Calculated properties

Task: estimate the LAK on r²SCAN geometries result for a Zn atom (bonded to 3 O and 1 H; to 4 O without the defect; 1.73 Å from the defect) at an O vacancy holding one H (charge +1; as H on metal; the missing O was bonded to 1 In, 1 Ga and 1 Zn; nearest metals Ga at 1.6 Å, Zn at 2.1 Å, In at 2.5 Å, Zn at 3.0 Å and In at 3.6 Å) in low-density amorphous InGaZnO4 (5.24 g/cm³) (remark: such values missed their lab check; a learned potential made the glass).
Answer: quadrupole coupling C_Q of ⁶⁷Zn 32.5 MHz

Task: estimate the r²SCAN on r²SCAN+rVV10 geometries result for the reaction Si-O + H2O → Si-OH + H-O of one molecule with one Si-O bond in P-doped amorphous SiO2 (PSG) with eight Si atoms for every P atom (simulation cell Si32P4O74) (for the bond with the lowest-lying transition state identified) (remark: barely checked against measurements; the glass is a bond-switching model; probably about 0.2 eV too low, to judge by coupled cluster on molecules).
Answer: activation barrier (from the molecule's lowest state beside the bond) 0.84 eV

Task: estimate the ωB97M-V//ωB97X-D3(BJ) result for electron attachment to an isolated InCl2(OCH2CF3) molecule with dissociation into neutral InCl2 and the OCH2CF3⁻ anion (remark: not checked against measurements).
Answer: thermochemical threshold energy at 0 K 0.68 eV

Task: estimate the ωB97M-V//ωB97X-D3(BJ) result for the gas-phase dissociative electron attachment e⁻ + MoO2Cl(NMe2) → MoO2(NMe2) + Cl⁻ (remark: not checked against measurements).
Answer: thermochemical threshold energy at 0 K 0.67 eV

Task: estimate the RPBE ΔSCF on r²SCAN+rVV10 geometries result for an O atom (in C3H9GeO3; bonded to C and Ge) of reacted Ge(OMe)4 (split into C3H9GeO3 (on Cu) and CH3O (on Cu)) on clean (111) surface of copper (adsorption density 1.14 nm⁻²) (remark: its lab check passed, but had no case like this; other products may be lower).
Answer: core-level O 1s binding energy (from the Fermi level, calibrated to one measured line) 531.46 eV

Task: estimate the r²SCAN on r²SCAN+rVV10 geometries result for a free-standing (011) film of 8 cation layers cut from polar orthorhombic (Pca21) ZrO2 (polar axis c, with 3 NH3 taken up on each face per 38 Å² cell) (remark: not checked against measurements).
Answer: energy of the crystal that it was cut from relative to the bulk monoclinic (P21/c) phase 50.0 meV per cation

Q: What does HSE06 give for near-interface oxygen vacancy in a-HfO2/a-In3GaZn2O8 (0.5 Å from interface 1 on the amorphous In3GaZn2O8 side) (remark: one site in one model; a metastable level; this method missed its lab check)?
A: The transition level above valence band of amorphous In3GaZn2O8 (+1/0) is 1.15 eV.

Task: estimate the LAK on r²SCAN geometries result for Nb-doped In2O3 (Ia-3, 9.5×10²⁰ cm⁻³, 3.12% of In sites substituted) (neutral dopant in a periodic supercell, site coordinated by 6 O, undoped r2SCAN lattice parameters, site symmetry 2, without SOC) (remark: not checked against measurements; another form is close in energy, and other methods may prefer it).
Answer: mean energy of the second-lowest Nb d level in the conduction band (above the valence band edge) 4.53 eV, bottom of the second-lowest Nb d level in the conduction band (above the valence band edge) 4.43 eV, top of the second-lowest Nb d level in the conduction band (above the valence band edge) 4.64 eV, filling of the second-lowest Nb d level in the conduction band 0.0 % and share on Nb of the second-lowest Nb d level in the conduction band 52 %

Task: estimate the r²SCAN result for a single Si vacancy at the mixed Ir/Si-terminated IrSi(010) surface (MnP type) (ideal bulk-truncated surface) (remark: this method missed its lab check on pure metals' adatoms; the perfect crystal would probably distort at 0 K; a lower path may exist; this ideal face wouldn't be stable in equilibrium; the crystal distorts easily, so it may depend on the cell).
Answer: migration barrier (along [100]) 1.31 eV and migration barrier (across [100]) 1.43 eV

Q: What does r²SCAN with HSE06 band edges give for As on Al's site in InAl7N8 (space group Cm) (an ordered alloy, on the 2a site with 4 N neighbours at a mean 1.91 Å) (remark: such peaks were too low in GaN)?
A: The emission peak if radiative (hole capture at charge 0) is 1.54 eV.

Task: estimate the r²SCAN on r²SCAN+rVV10 geometries result for a free-standing (001) slab of monoclinic (P21/c) Hf0.5Zr0.5O2 with 3 cation layers (clean surfaces, Hf and Zr occupying alternate lattice planes) (remark: not checked against measurements; it may have no barrier to the lower form; only metastable).
Answer: surface energy (mean of both faces) 1.86 J/m², energy relative to the bulk monoclinic (P21/c) phase 1032.0 meV per cation and magnitude of the difference between its faces' vacuum levels 0.29 eV

Task: estimate the HSE06 ΔSCF on r²SCAN+rVV10 geometries result for a C atom (in C3H9Si; bonded to 3 H and Si; one of 3 alike) of the adsorbed product of the step SiMe3(NMe2) → SiMe3* + NMe2* on clean Si(100)-p(2×2) surface with asymmetric dimers (adsorption density 0.85 nm⁻²) (remark: its lab check passed, but had no case like this; the product may have lower forms).
Answer: core-level C 1s binding energy (from the vacuum level of the adsorbate-free surface, calibrated to one measured line) 289.24 eV

Q: What does HSE06 give for an Co atom at an interstitial site inside a suspended 2H-MoTe2 monolayer (remark: a hybrid suits the metal reservoir poorly; not checked against measurements)?
A: The formation energy when neutral (from hcp Co) is 1.44 eV.

Q: What does ωB97M(2)//PBE0-D3(BJ) give for the gas-phase reaction InMe2(OSiMe3) → InMe2 + OSiMe3 (remark: not checked against measurements)?
A: The bond dissociation enthalpy at 298 K is 418.5 kJ/mol.

Q: What does r²SCAN+rVV10 give for the reaction Si-H + HBr → Si-Br + H2 of one molecule with one Si-H bond in hydrogenated amorphous silicon carbonitride (SiCN:H) with 39% H (modelled as Si36N22C28H54) (at one 1.49 Å bond picked for a low product, with the attacked Si bonded to 1 H and 3 N, and the leaving H to 1 Si) (remark: barely checked against measurements; the glass is a bond-switching model; other bonds change too; probably about 0.2 eV too low, to judge by coupled cluster on molecules)?
A: The transition-state energy (relative to the free gas and the empty glass) is 0.91 eV and the activation barrier (from the molecule's lowest state beside the bond) is 0.68 eV.

Task: estimate the transition-state theory on ωB97M-V//r²SCAN+rVV10 result for the reaction MoOF4 → MoOF3* + F* (opening one of the surface's Si-O bonds) on methylated a-SiO2 (SiOCH model) with 2.8 Si-CH3 and 1.4 OH per nm² (10 Pa gas pressure, 1.45 nm² cell) (remark: r2SCAN+rVV10 missed its lab check on sticking probabilities; a higher saddle may lie on the way; one patch of a glass that a learned potential made; the slab may have a lower form; with estimated vibrations).
Answer: log10 of the rate constant of the reaction from the adsorbed state in s⁻¹ (250 °C) 2.3

Q: What does PBEsol on HSE06 geometries give for a vacancy of Ge next to interstitial F in diamond-cubic Ge (space group Fd-3m) (at the measured lattice, charge -2, spin 1/2, about C1 symmetry, nucleus: Ge with 4 Ge at 2.46 to 2.54 Å, 5.61 Å from the atom with the most spin) (remark: probably depends on the cell's size; sensitive to the k-mesh)?
A: The net spin on the atom (in its Voronoi cell) is 0.052 electrons.

Q: What does RPBE//rev-vdW-DF2 give for Ru(CH2CHCHCH2)(CO)3 adsorbed on Ru(0001) (remark: the same calculation in rev-vdW-DF2 missed its lab check)?
A: The adsorption energy (negative if bound) is -1.61 eV and the formation energy (against Ru(s), CH4(g), H2O(g) and H2(g)) is 9.18 eV.

Q: What does harmonic transition-state theory on rev-vdW-DF2 give for the reaction Al(dmap)Cl* → AlCl* + dmap* on Al-terminated θ-CuAl2(001) (dmap: 1-dimethylamino-2-propoxide) (remark: this method missed its lab check on barriers; DFT didn't follow the whole path)?
A: The log10 of the forward rate constant in s⁻¹ (200 °C) is 1.1, the log10 of the forward rate constant in s⁻¹ (300 °C) is 3.1, the log10 of the forward rate constant in s⁻¹ (400 °C) is 4.6 and the log10 of the backward rate constant in s⁻¹ (300 °C, per site at unit coverages) is 6.6.

Task: estimate the PBEsol result for Rh-site Mn impurity at the 60° dislocation (b = 1/2⟨110⟩) in elemental rhodium (space group #225) (Burgers vector b = 1/2⟨110⟩, ξ = ⟨110⟩, glide on (111), linear defect density of 1 per 8.0 Å) (remark: the same calculation in r2SCAN missed its lab check in other metals).
Answer: binding energy to the dislocation (positive if they attract) 0.21 eV

Task: estimate the HSE06 result for a vacancy of O in ZrSiO4 (space group I41/amd) (charge -1, spin 1/2, about Cs symmetry, nucleus: Zr with 7 O at 2.11 to 2.29 Å, 3.56 Å from the atom with the most spin) (remark: hardly checked against measurements for such a metal; much of the isotropic part may be the PAW potential's error; the isotropic part is numerically unsure by about 3 MHz; the orbital term is left out, and may be large; the isotropic part lacks core polarization).
Answer: principal ⁹¹Zr hyperfine value (smallest in size) 4.52 MHz, principal ⁹¹Zr hyperfine value (middle in size) 4.60 MHz and principal ⁹¹Zr hyperfine value (largest in size) 6.51 MHz

Task: estimate the r²SCAN+rVV10 result for the reaction O-H* + O-Si(OEt)3* → (O)2Si(OEt)2* + EtOH (later ligand exchange; following O-H* + Si(OEt)4 → O-Si(OEt)3* + EtOH; the grafted Si is bonded to one O of the surface) on (0001)-oriented α-Al2O3 with a hydroxylated surface, 15.3 bridge-bonded OH per nm² (surface cell area 1.37 nm²).
Answer: length of the new Si-O bond in the product 1.60 Å

Q: What does RPBE on rescaled rev-vdW-DF2 geometries give for the NiSi(111) slab with one Sn atom substituted at the Si site 4.9 Å below its Ni/Si-terminated surface (indices refer to a cell with b < a < c) (remark: the same calculation in rev-vdW-DF2 missed its lab check on pure metals)?
A: The substitution energy (Sn taken from solid α-Sn, Si returned to solid Si) is 1.28 eV.

Q: What does r²SCAN+rVV10 give for one Ca atom on substrate-free monolayer 1H-MoS2 with one vacant Mo site (remark: not checked against measurements; a trap on the path costs more to leave; assumes that the spin changes freely; leaving the opening costs more)?
A: The barrier to pass through the sheet from where it lands is 0.50 eV.

Q: What does HSE06 give for a Si vacancy near the pseudomorphic Si0.75Ge0.25/Si(001) interface (4.8 Å into the Si0.75Ge0.25 from interface 1, at a site bonded to 4 Si, Fermi level at the VBM of Si0.75Ge0.25, against Si) (remark: one site in one model; the defect moves or rebonds away from this site; not checked against measurements)?
A: The formation energy (charge +2) is 4.07 eV and the formation energy (charge +1) is 3.90 eV.

Q: What does r²SCAN give for an O atom (neighbours In at 2.09 Å (which has 4 O), In at 2.10 Å (5 O), In at 2.27 Å (6 O), In at 2.52 Å (6 O); 2.82 Å from the defect) at an O vacancy (charge +1; the missing O was bonded to 4 In; nearest metals In at 2.0 Å, In at 2.3 Å, In at 2.6 Å, In at 3.4 Å and In at 3.9 Å) in amorphous In-Ga oxide (In:Ga = 3:1) (remark: not checked against measurements; a learned potential made the glass; it may ionize in a larger cell; this form is never the stable one in HSE06)?
A: The isotropic ¹⁷O hyperfine coupling is -52.6 MHz, the principal ¹⁷O hyperfine value (smallest in size) is -43.8 MHz, the principal ¹⁷O hyperfine value (middle in size) is -44.7 MHz and the principal ¹⁷O hyperfine value (largest in size) is -69.4 MHz.

Q: What does RPBE//rev-vdW-DF2 give for the reaction CH3C(CH2)CH3* → CH3C(CH)CH3* + H* on Al/Co-terminated CoAl(110)?
A: The activation barrier from the adsorbed reactant is 0.38 eV and the energy of the transition state relative to the gas-phase reactant is 0.30 eV.

Q: What does rev-vdW-DF2 give for B in place of one Mo atom 2.3 Å below the Mo/Si-terminated tetragonal MoSi2(110) surface (B relaxes off the site) (remark: metastable, as the impurity lies lower away from the site)?
A: The height of B above the clean surface's top atoms is -1.05 Å, the displacement of B from the lattice site is 1.45 Å, the distance from B to the nearest Si is 2.04 Å, the distance from B to the nearest Mo is 2.37 Å, the Bader charge of B is -0.82 e and the largest displacement of a host atom is 0.85 Å.

Task: estimate the HSE06 on r²SCAN geometries result for an O atom (bonded to 1 In and 3 Zn at 1.98 to 2.20 Å) in amorphous In-Zn oxide (In:Zn = 1:3) (defect-free, quenched sample 2) (remark: such values missed their lab check; a learned potential made the glass).
Answer: quadrupole coupling C_Q of ¹⁷O -4.63 MHz

Task: estimate the HSE06 result for an O vacancy with 2 N in place of 2 O beside it near the interface of amorphous HfO2 on amorphous In2O3 (0.6 Å into the amorphous In2O3 from interface 1) (remark: one site in one model; a lower structure may be missing; the defect moves or rebonds away from this site; an unsure charge correction; not checked against measurements).
Answer: passivation reaction energy (negative if exothermic) exchanging atoms with N2 molecules and O2 molecules (Fermi level at mid-gap of amorphous In2O3) 5.11 eV

Q: What does HSE06 on r²SCAN+rVV10 geometries give for interstitial H in the +1 charge state bonded to O at a (11-20) 180° domain wall in wurtzite-phase ZnO (armchair inversion domain boundary, supercell charge +1, wall cross-section 116 Å² per defect, wall advancing without bending) (remark: not checked against measurements)?
A: The barrier for the same area of wall without the defect is 0.965 eV.

Q: What does r²SCAN+rVV10//rev-vdW-DF2 give for adsorbed Al(CH3)2Cl on Al/Sc-terminated Al3Sc(111) (remark: the same calculation in rev-vdW-DF2 missed its lab check; some starts fell apart, so it may be short-lived)?
A: The adsorption energy (negative if bound) is -1.50 eV and the formation energy (against Al(s), CH4(g), HCl(g) and H2(g)) is -1.28 eV.